Simulation summary

Crystal & Symmetry & Theory & Result \\
\hline
monoclinic Cs2WCl2F4 & C2/m & r2SCAN+U+rVV10 & Cs 5p PDOS per atom integrated over occupied states 6.0; occupied Cs 5p band center relative to the valence band maximum -7.26 eV; W 5d PDOS per atom integrated over occupied states 3.5; occupied W 5d band center relative to the valence band maximum -3.69 eV; Cl 3p PDOS per atom integrated over occupied states 5.6; occupied Cl 3p band center relative to the valence band maximum -2.67 eV \\
orthorhombic BaAgSn2S4 & Cmcm & r2SCAN+rVV10 & Ag 4d PDOS per atom integrated over occupied states 9.7; occupied Ag 4d band centre relative to EF -4.23 eV; Ba 5p PDOS per atom integrated over occupied states 6.0; occupied Ba 5p band centre relative to EF -13.12 eV; Sn 5s PDOS per atom integrated over occupied states 1.7; occupied Sn 5s band centre relative to EF -5.89 eV \\